Calculated properties

According to SevenNet-l3i5 (machine-learned potential), PtTi4Al5 [#83] (+2.4% uniaxial strain along [001], other dimensions held) (remark: doubtful: it relaxed to a cell whose proportions differ from the given one's by over 8%) has an energy relative to the unstrained cell of 4.783 meV/atom and a uniaxial stress, positive in tension of 3.776 GPa.